{"formula": "triclinic Al1 Au8 Pd2", "sg": "P-1", "case": "neutral gold-site vacancy (site 4 of 4), 33-atom cell, from the pure elements", "xc": "PET-OMAD-S (machine-learned potential)", "defect formation enthalpy ΔHf [eV]": 0.66}
{"formula": "monoclinic Co1 O6 Ru1 Sr2", "sg": "C2/m", "case": "neutral ruthenium-site vacancy, 40-atom cell, from the pure elements", "xc": "WC", "remark": "doubtful: it includes the strain energy of another functional's geometry", "defect formation enthalpy ΔHf [eV]": 3.83}
{"formula": "cubic Bi1 Ti6 Zn1", "sg": "Pm-3", "case": "neutral antisite bismuth on the zinc sublattice, 32-atom cell, from the pure elements", "xc": "optPBE-vdW", "remark": "doubtful: it includes the strain energy of another functional's geometry", "defect formation enthalpy ΔHf [eV]": 0.07}
{"formula": "CsIrS2", "sg": "P63/mmc", "case": "neutral Cs vacancy, 32-atom cell, from the pure elements", "xc": "r2SCAN+D3(BJ)", "defect formation enthalpy ΔHf [eV]": 1.84}
{"formula": "Ca2RhPd", "sg": "Fm-3m", "case": "neutral Ca vacancy, 32-atom cell, from the pure elements", "xc": "PBEsol", "remark": "doubtful", "defect formation enthalpy ΔHf [eV]": 3.36}
{"formula": "monoclinic Ba1 O12 Sr3 Zr4", "sg": "Pm", "case": "neutral strontium-site vacancy (site 1 of 3), 40-atom cell, from the pure elements", "xc": "LDA", "remark": "doubtful: it includes the strain energy of another functional's geometry", "defect formation enthalpy ΔHf [eV]": 9.47}
{"formula": "Pt3TeS2Se3", "sg": "Cm", "case": "neutral S-on-Se antisite (site 3 of 3), 27-atom cell, from the pure elements", "xc": "SevenNet-0 (machine-learned potential)", "remark": "doubtful: it includes the strain energy of another functional's geometry", "defect formation enthalpy ΔHf [eV]": 0.01}
{"formula": "trigonal ordered GaTe0.5Se0.5", "sg": "P3m1", "case": "neutral selenium-site vacancy (site 3 of 3), 36-atom cell, from the pure elements", "xc": "HSE06+D3(BJ)", "remark": "doubtful: it includes the strain energy of another functional's geometry", "defect formation enthalpy ΔHf [eV]": 3.89}
{"formula": "tetragonal Ag1 Cl3 Cs1", "sg": "I4/mmm", "case": "neutral silver-site vacancy (6-fold site), 40-atom cell, from the pure elements", "xc": "PBEsol", "defect formation enthalpy ΔHf [eV]": 1.41}
{"formula": "tetragonal Ge2 Hf1 Ni2", "sg": "I4/mmm", "case": "neutral antisite germanium on the nickel sublattice, 25-atom cell, from the pure elements", "xc": "optPBE-vdW", "remark": "doubtful: it includes the strain energy of another functional's geometry", "defect formation enthalpy ΔHf [eV]": 2.55}
{"formula": "rhombohedral S3 Se4 Sn4 Te1", "sg": "R3m", "case": "neutral sulfur-site vacancy, 24-atom cell, from the pure elements", "xc": "optB88-vdW", "remark": "doubtful: it includes the strain energy of another functional's geometry", "defect formation enthalpy ΔHf [eV]": 1.39}
{"formula": "BSe", "case": "neutral B vacancy in a sheet, 36-atom cell, B-rich", "xc": "r2SCAN", "defect formation enthalpy ΔHf [eV]": 2.17}
{"formula": "Sc4InGaN2", "sg": "P-6m2", "case": "neutral In vacancy, 32-atom cell, from the pure elements", "xc": "r2SCAN", "remark": "doubtful", "defect formation enthalpy ΔHf [eV]": 2.18}
{"formula": "BaMgAgGa", "sg": "R3m", "case": "neutral Mg-on-Ba antisite, 32-atom cell, from the pure elements", "xc": "PBEsol", "defect formation enthalpy ΔHf [eV]": 1.26}
{"formula": "monoclinic Ag6 Mg1 Y1", "sg": "C2/m", "case": "neutral yttrium-site vacancy, 32-atom cell, from the pure elements", "xc": "LDA", "remark": "doubtful: it includes the strain energy of another functional's geometry", "defect formation enthalpy ΔHf [eV]": 3.31}
{"formula": "monoclinic Ag5 Al3", "sg": "C2/m", "case": "neutral silver-site vacancy (site 2 of 3), 24-atom cell, Ag-rich", "xc": "r2SCAN+SOC", "remark": "doubtful: it includes the strain energy of another functional's geometry", "defect formation enthalpy ΔHf [eV]": 0.63}
{"formula": "monoclinic Cd1 Rb2 S4 Zn2", "sg": "C2/m", "case": "neutral cadmium-site vacancy, 36-atom cell, from the pure elements", "xc": "MACE-MPA-0 (machine-learned potential)", "defect formation enthalpy ΔHf [eV]": 2.08}
{"formula": "cubic V2 W1", "sg": "Fd-3m", "case": "neutral tungsten-site vacancy, 24-atom cell, W-rich", "xc": "MACE-MPA-0 (machine-learned potential)", "defect formation enthalpy ΔHf [eV]": 4.49}
{"formula": "trigonal Hf2 S10 Ti1 V2", "sg": "P-3m1", "case": "neutral antisite titanium on the vanadium sublattice, 45-atom cell, from the pure elements", "xc": "r2SCAN+rVV10", "defect formation enthalpy ΔHf [eV]": -1.56}
{"formula": "YCuAs2", "sg": "C2/m", "case": "neutral Cu interstitial, 32-atom cell, from the pure elements", "xc": "PBEsol", "remark": "doubtful", "defect formation enthalpy ΔHf [eV]": 0.39}
{"formula": "Y4PtGa3", "sg": "Cm", "case": "neutral Ga interstitial, 32-atom cell, from the pure elements", "xc": "PBEsol", "remark": "doubtful: it relaxed to a cell whose proportions differ from the given one's by over 8%", "defect formation enthalpy ΔHf [eV]": 0.47}
{"formula": "tetragonal Fe1 Ga1 Mn2", "sg": "P4/mmm", "case": "neutral gallium-site vacancy, 32-atom cell, from the pure elements", "xc": "SevenNet-l3i5 (machine-learned potential)", "defect formation enthalpy ΔHf [eV]": 2.44}
{"formula": "Rb2KCoH6", "sg": "Fm-3m", "case": "neutral H interstitial, 40-atom cell, from the pure elements", "xc": "BLYP", "remark": "doubtful: it includes the strain energy of another functional's geometry", "defect formation enthalpy ΔHf [eV]": 1.62}
{"formula": "NbMoN", "sg": "P3m1", "case": "neutral Nb vacancy, 27-atom cell, from the pure elements", "xc": "PBEsol", "defect formation enthalpy ΔHf [eV]": 1.60}
{"formula": "tetragonal Cu1 V1 Zn6", "sg": "P4/mmm", "case": "neutral vanadium-site vacancy, 32-atom cell, from the pure elements", "xc": "PBEsol", "defect formation enthalpy ΔHf [eV]": 0.13}
{"formula": "monoclinic Pb4 S1 Se2 Te1", "sg": "P2/m", "case": "neutral antisite lead on the tellurium sublattice, 32-atom cell, from the pure elements", "xc": "LDA", "remark": "doubtful", "defect formation enthalpy ΔHf [eV]": 2.09}
{"formula": "hexagonal S3 Sc2 Zr1", "sg": "P63/mmc", "case": "neutral zirconium-site vacancy, 36-atom cell, from the pure elements", "xc": "HSE06", "remark": "doubtful: it includes the strain energy of another functional's geometry", "defect formation enthalpy ΔHf [eV]": 1.09}
{"formula": "orthorhombic Ga2 N1 Ta4", "sg": "Pbam", "case": "neutral gallium-site vacancy, 28-atom cell, from the pure elements", "xc": "r2SCAN", "defect formation enthalpy ΔHf [eV]": 3.31}
{"formula": "rhombohedral C7 Ti1 Zr6", "sg": "R-3m", "case": "neutral carbon-site vacancy (site 3 of 4), 42-atom cell, from the pure elements", "xc": "r2SCAN", "defect formation enthalpy ΔHf [eV]": 1.08}
{"formula": "Pt4SSe4Te3", "sg": "Cm", "case": "neutral Se vacancy (site 4 of 4), 24-atom cell, from the pure elements", "xc": "BEEF-vdW", "remark": "doubtful: it includes the strain energy of another functional's geometry", "defect formation enthalpy ΔHf [eV]": 1.22}
{"formula": "tetragonal Te2 Ti3", "sg": "I4/mmm", "case": "neutral titanium-site vacancy (10-fold site), 45-atom cell, Ti-rich", "xc": "mBEEF", "remark": "doubtful: it includes the strain energy of another functional's geometry", "defect formation enthalpy ΔHf [eV]": 2.29}
{"formula": "Ge1 Te1", "case": "neutral antisite germanium on the tellurium sublattice in a sheet, 36-atom cell, Ge-rich", "xc": "PBEsol", "defect formation enthalpy ΔHf [eV]": 1.18}